When gaseous AsClBr2 (name: dibromochloroarsine) is calculated with ωB97X-D3(BJ), the zero-point energy correction is 0.090 eV.
When gaseous PO2Br⁺ (doublet, cation of: bromodioxophosphorus) is calculated with ωB97X-D3(BJ), the zero-point energy correction is 0.217 eV.
We ran ωB97X-D3(BJ) on gaseous CuCl(C2Me2) (name: (2-butyne)chlorocopper) and found that its zero-point energy correction is 2.386 eV.
We ran ωB97X-D3(BJ) on gaseous Cr(acac)3⁺ (triplet, cation of: tris(acetylacetonato)chromium) (remark: a ground state's spin is unsure) and found that its zero-point energy correction is 9.300 eV.
When gaseous PCl3 (name: phosphorus trichloride) is calculated with ωB97X-D3(BJ), the zero-point energy correction is 0.139 eV.
When gaseous Ir(N2)⁻ (singlet, anion of: (dinitrogen)iridium) is calculated with ωB97X-D3(BJ) (remark: a ground state's spin is unsure), the zero-point energy correction is 0.219 eV.
We ran ωB97X-D3(BJ) on gaseous InCl2(OEt) (name: dichloro(ethoxo)indium) and found that its zero-point energy correction is 1.979 eV.
We ran ωB97X-D3(BJ) on gaseous BClI2⁻ (doublet, anion of: chlorodiiodoborane) and found that its zero-point energy correction is 0.131 eV.